DFT results

r2SCAN gives Mg3RhAu2In3 [P-62m] an EFG Vzz (In) of -8.25 ×10²¹ V/m², a quadrupole asymmetry parameter for indium of 0.05, an In quadrupolar coupling constant CQ (absolute value) of 154 MHz and a highest ν_NQR(In) of 25.7 MHz.
r2SCAN predicts that KFe2Se3 [Cmcm] has an electron effective mass along c of 3.9 m₀, a b-axis electron effective mass of 5.3 m₀ and an electron effective mass me* along the a direction of 5.6 m₀.
r2SCAN+rVV10 gives Ba4As3 [I-43d] a stiffness coefficient c11 of 65.2 GPa, a stiffness coefficient c12 of 19.9 GPa and a stiffness coefficient c44 of 11.4 GPa.
r2SCAN+U+rVV10 shifted to the HSE06 gap gives (NH4)2MoF6 [P-3m1] a n⊥c (λ = 589 nm) of 1.60 and a c-axis refractive index at 589 nm of 1.59.
r2SCAN gives BaNi2N4 [Cmmm] a volume of 14.9 Å^3/atom.
r2SCAN+rVV10 shifted to the HSE06 gap gives VSbSe4 [C2/m] a calculated E_onset − Eg of 0.07 eV, a lowest photon energy with direct absorption coefficient α_dir ≥ 10 μm⁻¹ of 0.80 eV, an optical absorption coefficient for vertical transitions at a wavelength of 589 nm of 32 per μm and a theoretical maximum power conversion efficiency of a 0.5 μm thick solar cell from direct absorption of 17.6 %.
r2SCAN+rVV10 gives Rb2TeSe4 [C2/m] an average atomic basin volume of rubidium from Bader analysis of 27.5 Å3, an average atomic basin volume of tellurium from Bader analysis of 34.5 Å3 and an average atomic basin volume of selenium from Bader analysis of 33.4 Å3.
r2SCAN+rVV10 gives Cr2GeTe6 [P-31m] a nearest-neighbour Cr–Te distance of 2.71 angstrom and a nearest-neighbour Ge–Te distance of 2.86 angstrom.
r2SCAN predicts that MgRu4Sn6 [I-42m] has a shear modulus of elasticity of 49.2 GPa, a Young's modulus of 130 GPa, a Poisson ratio (ν) of 0.32, a mass density of 8.26 g/cm^3, a bulk modulus B of 121 GPa and a universal anisotropy index A^U of 0.42.
r2SCAN predicts that KGaP2S7 [C2] has an average Bader charge of K of 0.88 e, an average Bader charge of Ga of 1.40 e, an average Bader charge of P of 1.60 e and an average Bader charge of S of -0.78 e.
r2SCAN predicts that La2Ni2In [P4/mbm] has a formation energy per atom of -0.44 eV atom⁻¹.
r2SCAN+rVV10 predicts that TlAgTiTe3 [P2_1/m] has an average atomic basin volume of thallium from Bader analysis of 29.9 Å3, an average atomic basin volume of silver from Bader analysis of 20.1 Å3, an average atomic basin volume of titanium from Bader analysis of 11.2 Å3 and an average atomic basin volume of tellurium from Bader analysis of 35.5 Å3.